compound & space group & case & method & lattice constant a [Å] & lattice constant c [Å] & mean distance from the doped site to its 12 nearest neighbours [Å] & change in volume per atom [%] \\
\hline
KNbO$_{3}$ (potassium niobium oxide) & P4mm & rubidium atom occupying a potassium lattice site, 1 of 8 replaced & r²SCAN & 3.979 & 4.128 & 2.870 & 0.686 \\